Computed values

Crystal	Symmetry	System	Theory	Remark	Result
wurtzite ZnO	P63mc	Si on Zn's site, charge +2, no free-carrier scattering, 1e20 defects/cm³	PBEsol (partly with r2SCAN force constants) + T-matrix and Boltzmann transport	the same calculation in r2SCAN missed its lab check on dopants that give free carriers; the defect's scattering is probably a little low	mean inverse phonon lifetime at 1.5 THz from defect-induced force-constant changes alone 1.7 ns⁻¹; mean inverse phonon lifetime at 2 THz from defect-induced force-constant changes alone 6.0 ns⁻¹; mean inverse phonon lifetime at 3 THz from defect-induced force-constant changes alone 61 ns⁻¹; mean inverse phonon lifetime at 4 THz from defect-induced force-constant changes alone 68 ns⁻¹
cubic BN	-	C substitutional on N (C(N)), charge 0, spin 1/2, about C3v symmetry, nucleus: B with 4 N at 1.56 to 1.57 Å, 2.91 Å from the atom with the most spin, mean of 3 alike	PBEsol on HSE06 geometries	-	isotropic hyperfine parameter a for ¹¹B -2.63 MHz; ¹¹B anisotropic hyperfine constant b (A∥ = a + 2b) 0.42 MHz; ¹¹B quadrupolar coupling constant CQ 0.10 MHz; net spin within the atom's Voronoi cell -0.001 electrons
tetragonal ZrO2	#137	Na substitutional on Zr (Na(Zr))	HSE06 hybrid DFT	a charge may not be stable; the host's gap may be too narrow	(1-/3-) charge transition level above the VBM 1.65 eV; (1-/3-) charge transition level below the CBM 4.09 eV
perovskite compound YScO3	-	stress-free, space group Pnma, pseudocubic axes a ≤ b ≤ c, single domain at 0 K and fixed strain	r2SCAN+rVV10 with PBEsol's Born charges and ε∞	-	εa(0) 22.6; static dielectric constant along b 22.6; static permittivity parallel to the c axis 32.5